Computed values

Formula & Space group & Case & lab value & Theory & Remark & Result \\
\hline
HfMo$_4$TaW$_2$ & P4/mmm & - & - & HISS & - & DOS near E$_F$ (about ±0.2 eV) 0.512 states/eV per atom \\
Ba4PtP & P2/m & +0.5% biaxial strain in the (010) plane & - & HSE06 & - & theoretical band-gap energy 0.00 eV \\
MoPt2Ni & P4/mmm & - & - & HSE12s & - & bulk modulus 204 GPa \\
BiK$_2$Te$_4$Y & P2/m & - & - & PBEsol & - & static dielectric constant ε$_0$ 18.7 \\
W2Nb4C5Si & P3m1 & - & - & HSE06 & doubtful: it includes the strain energy of another functional's geometry & formation enthalpy -0.21 eV per atom \\
AlNi$_7$ & I4/mmm & (100)-plane biaxial strain: -1.5% & - & EAM (force field) & - & lowest zone-centre optic mode frequency (negative when imaginary) 159.8 1/cm \\
Ir2PdGa & P4/mmm & - & - & OFR2 & - & formation enthalpy -0.06 eV per atom \\
Ga3Al2AsSb4 & Imm2 & +1.5% uniaxial strain along [010], other dimensions held & - & HSE06 & - & mean distance to the closest neighbouring atom 2.620 angstrom; minimum first-shell distance around As 2.529 angstrom; distance from arsenic to the furthest atom in its first coordination sphere 2.562 angstrom \\
Cl$_4$In$_2$RbTl & P2/m & - & - & evGW0@r²SCAN & - & theoretical band-gap energy 3.81 eV \\
Ga$_4$MgP$_4$S & R3m & - & - & r2SCAN & - & static dielectric constant ε$_0$ 10.5 \\
AsBaCs & P4/nmm & - & - & PBEsol & - & formation enthalpy -0.76 eV per atom \\
GaRhSc & P$\bar{6}$m2 & - & - & LAK & - & DOS near E$_F$ (about ±0.2 eV) 0.539 states/eV per atom; avg. Fermi velocity v$_F$ 4.976 10⁵ m/s \\
Ag$_3$Al$_5$ & P2/m & - & - & PBEsol & - & lowest zone-centre optic mode frequency (negative when imaginary) 76.07 1/cm; electron-phonon mass enhancement parameter λ 0.389; mean free path l$_e$ of conduction electrons at 300 K 13.06 nm \\
LuO$_8$ScTa$_2$ & I$\bar{4}$m2 & - & - & MACE-MPA-0 (machine-learned potential) & - & lowest zone-centre optic mode frequency (negative when imaginary) -73.52 1/cm \\
ordered In$_{0.5}$Ga$_{0.5}$Se$_{0.75}$Te$_{0.25}$ & R3m & - & - & SCAN+rVV10 & - & formation enthalpy -0.52 eV per atom \\
Pd$_3$W & I4/mmm & uniaxially strained by +2% along [110], zero transverse strain & - & HSE06 & - & theoretical band-gap energy 0.00 eV \\
WO3 & Pbcn & - & WO3 (P21/c): band gap 2.7 eV (indirect) & HSE06 & - & theoretical band-gap energy 2.80 eV \\
ordered W$_{0.5}$Mo$_{2.5}$Al & P$\bar{4}$m2 & - & - & PBEsol & - & DOS near E$_F$ (about ±0.2 eV) 0.439 states/eV per atom; Voigt–Reuss–Hill shear modulus 134.3 GPa; polycrystalline Young's modulus (Hill) 340.6 GPa; elastic constant C$_{11}$ 470.3 GPa; elastic constant C$_{12}$ 134.3 GPa; elastic constant C$_{13}$ 127.7 GPa \\
TiNb2C2 & Immm & - & - & RPA@r²SCAN & - & formation enthalpy -0.68 eV per atom \\
P$_2$Se & P2$_1$/m & (001)-plane biaxial strain: -0.75% & - & HSE06+D3(BJ) & - & theoretical smallest direct gap 0.874 eV; strain-induced change in total energy 1.243 meV atom⁻¹; average in-plane stress (tensile positive) -1.260 GPa \\
HgMg4SSe4 & R3m & - & - & HSE06 & - & average volume per atom 26.2 Å3/atom \\
BaS$_3$Sn$_2$ & I4/mmm & - & - & PBEsol & without LO-TO splitting & highest optical phonon frequency at Γ 223 1/cm \\
ordered In$_{0.5}$Ga$_{0.5}$P$_{0.5}$As$_{0.5}$ & P3m1 & - & - & PBEsol & without LO-TO splitting & highest optical phonon frequency at Γ 353 1/cm \\
CuRh$_2$Y$_2$ & Immm & - & - & HSEsol & - & average volume per atom 18.7 Å3/atom \\
CaInAl & P-62m & - & - & TM & doubtful & DOS near E$_F$ (about ±0.2 eV) 0.401 states/eV per atom \\
InPt$_2$Sc & P6$_3$/mmc & - & - & PBEsol & - & formation enthalpy -0.89 eV per atom \\
H$_3$LiMg & R3c & +0.75% [11$\bar{2}$0]/[1$\bar{1}$00] shear strain & - & r2SCAN & - & mean distance to the closest neighbouring atom 1.917 angstrom; minimum first-shell distance around Li 1.923 angstrom; distance from lithium to the furthest atom in its first coordination sphere 2.078 angstrom \\
ordered Cs$_{0.5}$K$_{0.5}$NaTe & P$\bar{3}$m1 & - & - & PBEsol & without LO-TO splitting & highest optical phonon frequency at Γ 172 1/cm \\
BeMg$_3$N$_2$O & P4/mmm & - & - & PBEsol & - & average volume per atom 10.2 Å3/atom \\
CdZn3SeS3 & Amm2 & - & - & r2SCAN & - & hole eff. mass (directional harmonic avg.) 0.404 m0; highest Gamma-point phonon wavenumber of the calculated cell 313.6 1/cm \\
Co$_2$Ga$_3$Mn & P4/mmm & - & - & PET-OMat-S (machine-learned potential) & - & Voigt–Reuss–Hill shear modulus 65.67 GPa; polycrystalline Young's modulus (Hill) 170.8 GPa; elastic constant C$_{11}$ 238.5 GPa; elastic constant C$_{12}$ 82.79 GPa; elastic constant C$_{13}$ 120.6 GPa; elastic constant C$_{33}$ 167.9 GPa \\
LaO$_2$Rb & P6$_3$/mmc & at the lattice parameters of KLaO$_2$ & - & PBEsol & without LO-TO splitting & highest optical phonon frequency at Γ 441 1/cm \\